Simulation summary

HSE06 with r2SCAN's spin-orbit shift gives a Cu2WS4/HfS2 van der Waals heterostructure a theoretical energy gap of HfS2 of 2.01 eV and a theoretical energy gap of Cu2WS4 of 2.48 eV.
r2SCAN+rVV10 predicts that XeF4(10-2) (P2_1/c) with a MoS2(0001) (P6_3/mmc) overlayer has a work of separation per unit area of 0.156 J/m², a minimum distance across the interface d_min of 3.00 Å and an interfacial dipole energy of -0.151 eV.
r2SCAN+rVV10 predicts that phosphorene on InSe has an adhesion energy of 15.1 meV/Å^2, an interlayer distance d of 3.48 Å and an interface dipole potential step of 0.0366 eV.
r2SCAN+rVV10 with HSE06 band edges gives P42/mnm TiO2(101) on Fm-3m Be2C(111) a valence band step from Be2C to TiO2 of -2.61 eV and a conduction band step from Be2C to TiO2 of -1.15 eV.
r2SCAN+rVV10 with HSE06 band edges gives P21/c TaON(100) on Pbca HfO2(001), fit 3 a valence band step from HfO2 to TaON of 1.38 eV and a conduction band step from HfO2 to TaON of -1.55 eV.
r2SCAN with HSE06 band edges gives MnNb/Al2O3 (remark: a learned potential made the glass; doubtful) a barrier height Φ_Bp of 4.45 eV.
r2SCAN with HSE06 band edges predicts that InGaAs2(110) with an Yb overlayer (remark: this method failed a lab check: a barrier's change between two contacts on one III–V crystal; this method failed a lab check: a barrier's change between two nitrides or other such compounds on Si or Ge) has a barrier height Φ_Bn of 0.0317 eV and a barrier height Φ_Bp of 0.487 eV.
r2SCAN+rVV10 gives KLaTe2(10-14) (R-3m) with a MoSi2(001) (I4/mmm) overlayer a minimum distance across the interface d_min of 2.63 Å and an interfacial dipole energy of 0.675 eV.
When InN on GaN is measured, the Schottky barrier for electrons is 1.25 eV (300 to 400 K, InN/GaN heterojunction, nearly temperature independent, current-voltage). When the interface of GaN with InN is measured, the valence band offset is 0.93 eV (InN's edge is the higher, film, InN grown on GaN, c-plane sapphire, X-ray photoelectron spectroscopy). r2SCAN+rVV10 with HSE06 band edges gives P63mc InN(10-10) on P63mc GaN(11-20) a valence band step from GaN to InN of 0.653 eV and a conduction band step from GaN to InN of -1.86 eV.
r2SCAN+rVV10 with HSE06 band edges gives an InSe(0001) (P6_3/mmc)/BaI2(001) (Pnma) heterostructure a valence band step from BaI2 to InSe of 0.0857 eV and a conduction band step from BaI2 to InSe of -2.69 eV.
r2SCAN+rVV10 gives Cu2HgSiS4(010) (Pmn2_1) with a VB2(10-11) (P6/mmm) overlayer, fit 2 (remark: this method failed a lab check: work of separation) a work of separation per unit area of 0.873 J/m².
r2SCAN+rVV10 with HSE06 band edges predicts that a ZnGeN2(010) (Pna2_1)/Ta3N5(110) (Cmcm) heterostructure has a valence band step from Ta3N5 to ZnGeN2 of -0.282 eV and a conduction band step from Ta3N5 to ZnGeN2 of 0.748 eV.
r2SCAN+rVV10 predicts that Pm-3m ScPt3(110) on F-43m ZnSe(110) has a minimum distance across the interface d_min of 2.40 Å and an interfacial dipole energy of 0.198 eV.
r2SCAN+rVV10 with HSE06 band edges predicts that a La2O2S(01-11) (P-3m1)/NaCl(100) (Fm-3m) heterostructure has a valence band step from NaCl to La2O2S of 2.09 eV and a conduction band step from NaCl to La2O2S of -0.508 eV.
r²SCAN gives ThTaN3 [Pnma] a volume of 13.1 Å^3/atom.
r2SCAN+rVV10 with HSE06 band edges gives a BaI2(001) (Pnma)/Si(111) (Fd-3m) heterostructure, fit 2 a valence band step from Si to BaI2 of -2.28 eV and a conduction band step from Si to BaI2 of 0.500 eV.